With r2SCAN+rVV10, we obtain for LiMn₃Se₂S₄ (P3̄m1) a shortest Mn–S bond length of 2.37 angstrom, a shortest Mn–Se bond length of 2.47 angstrom and a shortest Li–S bond length of 2.57 angstrom.